{"formula": "aqueous conversion of [La(C4H4O6)(H2O)7]⁺ (capped square antiprismatic, singlet, ligand bound by 2 carboxyl O, protonated at alcohol O ×2) to [La(C4H4O6)(H2O)6]⁺ (tricapped trigonal prismatic, singlet, ligand bound by 2 alcohol OH and 1 carboxyl O, protonated at coordinated alcohol O ×2)", "case": "balanced by liquid water; ligand, in any protonation state: L-tartrate", "xc": "r²SCAN-D4/SMD//B3LYP-D4 with no outer waters", "remark": "not checked against measurements", "standard Gibbs energy change at 25 °C [kJ/mol]": 3.7}